Formula  Symmetry  Case  Method  Result  experiment
rhombohedral Li2TaNbO6  R3  Mn-on-Li substitution (Mn_Li) (site 1 of 2), 1 in 8  r²SCAN  energy of substitution 2.35 eV  -
zinc-blende gallium(III) antimonide  -  -  PBE  a 6.216 Å  a = 6.095 Å (zincblende, 77 K)
orthorhombic ordered TiGa0.5Al0.5  Pmmm  -  r²SCAN  average volume per atom 15.7 Å³/atom  -
tetragonal BST 50/50  P4mm  -  PBE  average volume per atom 12.8 Å³/atom  -